DFT results

| compound | space group | theory | formation energy [eV per atom] |
|---|---|---|---|
| Hf2IrNi3Si4 | P-4m2 | r2SCAN meta-GGA | -0.8 |
| I8K3Na3Sr | R-3m | r2SCAN+rVV10 | -1.6 |
| YRh3Ge2 | P6/mmm | r2SCAN meta-GGA | -0.9 |
| ordered VW0.5Mo0.5 | P4/mmm | r2SCAN meta-GGA | -0.1 |
| B2Co5P | I4/mcm | r2SCAN meta-GGA | -0.3 |
| GaIn2Ru2 | P4/mbm | r2SCAN meta-GGA | -0.2 |
| Br6CrTi | C2/c | r2SCAN+U+rVV10 | -1.2 |
| AlCo5Y5 | Cmcm | r2SCAN meta-GGA | -0.2 |